Calculated properties

- Ti4Al2ON [P-3m1]: r²SCAN electric field gradient (EFG) V_zz at aluminum nuclei -3.85 ×10²¹ V/m², EFG asymmetry parameter η at the Al site 0.00, absolute value of the nuclear quadrupole coupling constant of aluminum 13.7 MHz, highest zero-field quadrupole resonance frequency of the Al nuclei 4.10 MHz, electric field gradient (EFG) V_zz at oxygen nuclei -0.71 ×10²¹ V/m², EFG asymmetry parameter η at the O site 0.00
- ZnIrNiFe [I-4m2, No. 119]: r²SCAN interband contribution to ε_2 at 0.5 eV 14, interband contribution to ε_2 at 0.75 eV 21, interband contribution to ε_2 at 1 eV 25, interband contribution to ε_2 at 1.25 eV 27, interband contribution to ε_2 at 1.5 eV 28, interband contribution to ε_2 at 2 eV 28